Calculated properties

## Ti3B3N (#63)
hybrid DFT (HSE06) results
calculated bandgap energy: 0.00 eV

## Ag4BiSb (#216), neutral antisite bismuth on the antimony sublattice, simulation box of 48 atoms
hybrid DFT (HSE06) results
remark: doubtful
average DOS within approximately ±0.4 eV of the Fermi level: 0.351 states/eV per atom

## Hf2N (dihafnium nitride) (#164), (10-10) face, 8.3 Å thick
TM results
average DOS within approximately ±0.2 eV of the Fermi level: 1.133 states/eV per atom

## Sr2CaPbSe4 (#10)
hybrid DFT (HSE06) results
calculated max. energy gap near E_F: 2.887 eV
calculated energy gap between occupied and unoccupied states: 2.887 eV

## HfV3O8 (#47), indium replacing vanadium (site 1 of 3), 1/9 substitution
r2SCAN+rVV10 results
average DOS within approximately ±0.4 eV of the Fermi level: 0.295 states/eV per atom
spin polarization near the Fermi level: 98.50 %
net spin magnetisation per cell: 7 μ_B
maximum site-projected spin moment: 0.995 μ_B

## B2CS (#122)
r2SCAN+rVV10 results
calculated max. energy gap near E_F: 1.585 eV
calculated energy gap between occupied and unoccupied states: 1.585 eV

## Cs2CuBrCl6 (#139)
hybrid DFT (HSE06) results
calculated max. energy gap near E_F: 1.579 eV
calculated energy gap between occupied and unoccupied states: 1.469 eV

## cubic CaSiO3 perovskite (Pm-3m), W substituting for Ca, 1 in 8
DFT (r2SCAN) results
remark: doubtful: the run may have ended in a false, metastable or unconverged electronic or spin state
calculated energy gap between occupied and unoccupied states: 0.000 eV

## La4MnOSe6 (#186), hafnium replacing lanthanum (site 1 of 2), 1/8 substitution
DFT (r2SCAN) results
net spin magnetisation per cell: 9 μ_B
maximum site-projected spin moment: 4.269 μ_B

## TaTi3Rh4Cu16 (#215)
DFT (PBEsol) results
volume per atom: 12.3 Å³ per atom

## SrRuFeGe2 (I-4m2), (100) surface, 4.1 Å film
PET-OMat-S (machine-learned potential) results
surface energy per unit area: 1.15 J/m^2

## Ca3MgO4 (Pmmm), neutral Mg vacancy, 32-atom cell
PBE0 results
calculated energy gap between occupied and unoccupied states: 0.000 eV
net spin magnetisation per cell: 1.999 μ_B
maximum site-projected spin moment: 0.358 μ_B

## Y2Sc6Sb7As (#44)
DFT (r2SCAN) results
energy relative to the composition-weighted average of YSc3Sb4 and YSc3As4 in their Cmmm forms: 12.59 meV per atom

## Ta5B2Ge (#69), zirconium replacing tantalum (4-fold site), 1/20 substitution
DFT (PBEsol) results
substitution energy E_sub: 1.00 eV

## Ba2CaWO6 (Fm-3m), (110) surface, 5.9 Å film
HISS+SOC results
remark: doubtful: it includes the strain energy of another functional's geometry
surface energy per unit area: 1.01 J/m^2

## CaPdIn (#157), neutral nitrogen in an interstitial position, simulation box of 27 atoms
DFT (PBEsol) results
average DOS within approximately ±0.4 eV of the Fermi level: 0.462 states/eV per atom

## V5Mn6Ga (#12), tantalum replacing vanadium (site 2 of 3), 1/10 substitution
vdW-DF2 results
remark: doubtful: it includes the strain energy of another functional's geometry
substitution energy E_sub: 0.14 eV

## VMn2Co (#225)
DFT (LDA) results
remark: doubtful: it includes the strain energy of another functional's geometry
ΔH_f: 0.08 eV/atom

## Sr2Mn4Si3Ge (#38)
optB86b-vdW results
remark: doubtful: the result may owe much to the strain of another method's geometry
maximum site-projected spin moment: 3.056 μ_B

## BaPd2SnSb (#129)
DFT (r2SCAN) results
ΔH_f: -0.84 eV/atom

## (110)-oriented Mg2NbPd3 surface (#123), 6.2 Å thick
hybrid DFT (HSE06) results
calculated bandgap energy: 0.00 eV

## (10-10)-oriented MgAu2AgAl2 surface (#164), 11.6 Å thick
hybrid DFT (HSE06) results
calculated bandgap energy: 0.00 eV

## NbMo3S3Se5 (#8), bromine replacing selenium (site 3 of 5), 1/10 substitution
r2SCAN+D3(BJ)+SOC results
remark: doubtful: it includes the strain energy of another functional's geometry
substitution energy E_sub: 0.56 eV

## Cu2InSeS2 (Cc)
PET-OMAD-S (machine-learned potential) results
volume per atom: 20.3 Å³ per atom